* Si–O bond cleavage in Si(OH)₃-OB(OH)₂ (a borosilicate glass cluster model) by HF in aqueous solution, explicit solvation by 3 further H2O, 1 mol dm⁻³ etchant, by an associative mechanism: LC-ωPBE-D3(BJ)/SMD//B3LYP-D4 (remark: this method missed its lab check; the change with temperature is unreliable) log₁₀(k_TST/s⁻¹) per bond (80 °C, [etchant] = 1 M) 1.4
* the aqueous cleavage of the Si-Cl bond of SiH3-Cl by F⁻, 3 further explicit waters, etchant at 1 mol/L, associative path: ωB97M-V/C-PCM//B3LYP-D4 (remark: this method missed its lab check; the change with temperature is unreliable; rough, as its top isn't a saddle) log₁₀(k_TST/s⁻¹) per bond (80 °C, [etchant] = 1 M) 7.0